First-principles data

With optB88-vdW//rev-vdW-DF2, we obtain for HCOOH coadsorbed with EtCp on Ru(10-15) (EtCp preadsorbed at 1.8 nm⁻²) (slab area 1.69 × 10⁻¹⁴ cm² per cell) (remark: the same calculation in rev-vdW-DF2 missed its lab check on clean surfaces; an adsorbed state may be short-lived; the clean surface's cell may differ in width) a ΔE_ads relative to the clean surface (positive = weaker adsorption) of -0.05 eV.